DFT results

Q: What does DFT-LDA give for bilayer α-In2Se3 with AcBbA BcCaB stacking (tetrahedral sides facing each other) (ε_biaxial = +4%, registry given bottom first, anions in caps) (remark: not checked against measurements)?
A: The interlayer separation measured between the facing planes of atoms is 2.767 angstrom, the electrostatic potential of the top vacuum region relative to the bottom one is 24.9 mV, the rigid-layer shear mode frequency is 15.4 cm^-1, the interlayer breathing mode frequency in the rigid-layer approximation is 24.1 cm^-1 and the ⟨φ⟩_top − ⟨φ⟩_bottom (layer averages of the electrostatic potential at the atoms) is 22.4 mV.

Task: estimate the B2GP-PLYP-D3(BJ)//ωB97X-D3(BJ) result for the gas-phase dissociative ionization e⁻ + GaH3(PMe3) → GaH2(PMe3)⁺ + H + 2 e⁻ (remark: not checked against measurements).
Answer: thermodynamic threshold energy at 0 K 8.56 eV